DFT results

We ran DFT (PBE) on TaPt3 (space group Pmmn, No. 59) and found that its bulk modulus is 261 GPa. We ran r2SCAN meta-GGA on PtBe (space group P213) and found that its bulk modulus is 207 GPa. We ran r2SCAN+rVV10 on Cs2ReCl6 (space group Fm-3m, No. 225) and found that its bulk modulus is 16 GPa. When EuMgSi (space group P-62m) is calculated with r2SCAN meta-GGA, the bulk modulus is 51 GPa. When Zr2HgC (space group P6_3/mmc, No. 194) is calculated with r2SCAN meta-GGA, the bulk modulus is 128 GPa. When Mn2TaGa (space group Fm-3m, No. 225) is calculated with r2SCAN meta-GGA, the bulk modulus is 114 GPa. We ran r2SCAN+rVV10 on NaRu2As2 (space group I4/mmm, No. 139) and found that its bulk modulus is 91 GPa. We ran r2SCAN meta-GGA on Re2FeB2 (space group Immm, No. 71) (spin-unpolarized) and found that its bulk modulus is 384 GPa.